crystal & space group & system & method & remark & ω_max(Γ) [cm⁻¹] \\
\hline
Al3B2As5 & No. 44 & +3% biaxial strain in the (100) plane & DFT-r2SCAN & without LO-TO splitting & 566 \\
Mn3ZnC & No. 221 & +2.4% biaxial strain in the (110) plane & MACE-MPA-0 (machine-learned potential) & without LO-TO splitting & 584 \\
ScZnRhO4 & No. 74 & - & DFT-r2SCAN & without LO-TO splitting & 648 \\
Ca2PdAu & No. 225 & - & SOGGA & without LO-TO splitting & 219 \\
BaYCuS3 & Cmcm & +3.38% shear strain between [001] and [010] & DFT-r2SCAN & without LO-TO splitting & 317 \\
NaRhS2 & No. 166 & - & DFT-PBEsol & without LO-TO splitting & 325 \\
Hf5BN4 & No. 87 & at 6 GPa & DFT-r2SCAN & without LO-TO splitting & 698 \\
YRhF6 & R-3 & - & DFT-r2SCAN & without LO-TO splitting & 608 \\